Computed values

[r2SCAN+rVV10//rev-vdW-DF2] CH3CH2I* → C2H5* + I* step on the (0001) facet of Ru precovered with 1.3 DMBD per nm², 1.59 nm² cell, dmbd: 2,3-dimethylbutadiene (remark: the same calculation in rev-vdW-DF2 missed its lab check on clean surfaces' barriers; the clean surface's cell may differ in width; further bonds break past the saddle): change in transition-state energy from the clean surface, with both energies relative to the gas = 0.24 eV
[optB88-vdW//rev-vdW-DF2] reaction Rh(EtCp)(cod)* → Rh(cod)* + (EtCp)* on Rh(111) precovered with 7.6 O per nm², 1.57 nm² cell, cod: 1,5-cyclooctadiene (remark: the same calculation in rev-vdW-DF2 missed its lab check on clean surfaces' barriers; the layer has a lower arrangement that the search missed; the layer rearranges into a higher form than its reference, and a lower one may exist; the search may have missed a lower arrangement of the layer; the clean surface's value is doubtful; the saddle is mainly another motion than the bond's breaking; it binds differently on the clean surface): change in transition-state energy from the clean surface, with both energies relative to the gas = 0.69 eV
[RPBE//rev-vdW-DF2] reaction Mo(CH2CHCH2)Cp(CO)2* → MoCp(CO)2* + CH2CHCH2* on Mo(321) precovered with 10.8 NH per nm², 1.67 nm² of surface per periodic cell (remark: the clean surface was searched harder than the layer; only an estimate, as no saddle converged; it binds differently on the clean surface; the clean surface's value is doubtful): change in transition-state energy from the clean surface, with both energies relative to the gas = 4.16 eV
[RPBE//rev-vdW-DF2] reaction Ir(MeCp)(cod)* → Ir(cod)* + (MeCp)* on Ir(111) precovered with 5.0 O per nm², 1.61 nm² cell, cod: 1,5-cyclooctadiene (remark: the barrier may be too high, as the path starts above the reactants' lowest state; the saddle is mainly another motion than the bond's breaking; the clean surface's value is doubtful): change in transition-state energy from the clean surface, with both energies relative to the gas = 0.45 eV
[RPBE//rev-vdW-DF2] elementary step HCN* → CN* + H* on the Si-terminated (110) surface of Mo3Si at a preadsorbed Si coverage of 17.7 nm⁻², 1.35 nm² of surface per periodic cell (remark: the surface itself rearranges; the search may have missed a lower arrangement of the layer; the clean surface was searched harder than the layer; the saddle is mainly another motion than the bond's breaking): change in transition-state energy from the clean surface, with both energies relative to the gas = 0.40 eV
[r2SCAN+rVV10//rev-vdW-DF2] reaction SiH3N(CH3)2* → SiH2N(CH3)2* + H* on Si-terminated tetragonal MoSi2(112) precovered with 4.0 N(CH3)2 per nm², 1.24 nm² of surface per periodic cell (remark: the same calculation in rev-vdW-DF2 missed its lab check on clean surfaces' barriers; the surface itself rearranges; it binds differently on the clean surface): change in transition-state energy from the clean surface, with both energies relative to the gas = 1.62 eV
[optB88-vdW//rev-vdW-DF2] the reaction CH3* → CH2* + H* on Si-terminated MnP-type RhSi(011) (axes b < a < c) precovered with 8.8 CH3 per nm², 1.58 nm² cell (remark: the same calculation in rev-vdW-DF2 missed its lab check on clean surfaces' barriers; the layer has a lower arrangement that the search missed; counts from the reactant's rearranged layer; the search may have missed a lower arrangement of the layer): change in transition-state energy from the clean surface, with both energies relative to the gas = 0.78 eV
[rev-vdW-DF2] the reaction Ni(CO)4* → Ni(CO)3* + CO* on Al/Ni-terminated NiAl(110) precovered with 3.2 CH3 per nm², 0.94 nm² cell (remark: this method missed its lab check on clean surfaces' barriers; the clean surface was searched harder than the layer; the clean surface's value is doubtful): change in transition-state energy from the clean surface, with both energies relative to the gas = -0.04 eV
[RPBE//rev-vdW-DF2] SiCl4(ads) → SiCl3(ads) + Cl(ads) over F-precovered (12.3 per nm²) Ru/Si-terminated RuSi(110) of the CsCl type, 0.97 nm² of surface per periodic cell (remark: the layer has a lower arrangement that the search missed; the surface itself rearranges; counts from the reactant's rearranged layer; the top may be too high, as its layer is in a higher form than the reactant's; may include a further rebuilding of the surface; only an estimate, as no saddle converged; DFT didn't follow the whole path; the clean surface's value is doubtful; it binds differently on the clean surface): change in transition-state energy from the clean surface, with both energies relative to the gas = 3.99 eV
[RPBE//rev-vdW-DF2] decomposition of adsorbed SiH3Cl to adsorbed SiH3 and adsorbed Cl on silicon-terminated C54 TiSi2(111) with 15.4 preadsorbed fluorine atoms per square nanometer, 1.36 nm² of surface per periodic cell (remark: the layer has a lower arrangement that the search missed; the barrier may be too high, as the path starts above the reactants' lowest state; the surface itself rearranges; counts from the reactant's rearranged layer; the top may be too high, as its layer is in a higher form than the reactant's; may include a further rebuilding of the surface; it binds differently on the clean surface): change in transition-state energy from the clean surface, with both energies relative to the gas = 2.41 eV
[r2SCAN+rVV10//rev-vdW-DF2] the reaction SiH4* → SiH3* + H* on Ni-terminated δ-Ni2Si(100) (axes b < a < c) precovered with 13.4 Si per nm², 1.05 nm² cell (remark: the same calculation in rev-vdW-DF2 missed its lab check on clean surfaces' barriers; the surface itself rearranges; it binds differently on the clean surface): change in transition-state energy from the clean surface, with both energies relative to the gas = 2.00 eV
[rev-vdW-DF2] the reaction SiH3CH3* → SiH2CH3* + H* on Si-terminated IrSi(011) (axes b < a < c) precovered with 4.4 PF3 per nm², 1.57 nm² cell (remark: this method missed its lab check on clean surfaces' barriers; the clean surface's value is doubtful): change in transition-state energy from the clean surface, with both energies relative to the gas = 0.26 eV
[RPBE//rev-vdW-DF2] dissociation of adsorbed CoH(PF3)4 into adsorbed Co(PF3)4 and H on Co/Si-terminated CoSi(100) with 20.5 preadsorbed Co atoms per nm², 1.56 nm² of surface per periodic cell (remark: it binds differently on the clean surface; the clean surface's value is doubtful): change in transition-state energy from the clean surface, with both energies relative to the gas = 0.28 eV
[RPBE//rev-vdW-DF2] elementary step H2O* → OH* + H* on the O-precovered (7.6 per nm²) Si-terminated PtSi(011) surface, axes b < a < c, 1.58 nm² of surface per periodic cell (remark: the layer has a lower arrangement that the search missed; the surface itself rearranges; counts from the reactant's rearranged layer; may include a further rebuilding of the surface): change in transition-state energy from the clean surface, with both energies relative to the gas = 0.08 eV
[RPBE//rev-vdW-DF2] formation of ScI2* and I* from ScI3* on the Al/Sc-terminated Al3Sc(111) slab with C2H5 preadsorbed at a surface density of 5.2 nm⁻², 1.16 nm² of surface per periodic cell (remark: the layer rearranges into a higher form than its reference, and a lower one may exist; getting through the layer probably has a higher barrier; only an estimate, as no saddle converged; it binds differently on the clean surface): change in transition-state energy from the clean surface, with both energies relative to the gas = 3.60 eV
[optB88-vdW//rev-vdW-DF2] reaction Ni(acac)2* → Ni(CH3C(O)CHC(CH2)O)(acac)* + H* on Ni/Si-terminated NiSi(111) precovered with 2.6 N(CH3)2 per nm², 1.54 nm² cell, acac: acetylacetonate (remark: the same calculation in rev-vdW-DF2 missed its lab check on clean surfaces' barriers; a lower path, on which other bonds change too, may exist; only an estimate, as no saddle converged; it binds differently on the clean surface): change in transition-state energy from the clean surface, with both energies relative to the gas = 2.39 eV